formula, symmetry, system, theory, electron affinity χ [eV]
ordered Ga0.5Al0.5N(11-20), P3m1, 4.8-Å-thick slab, GGA-PBE, 3.93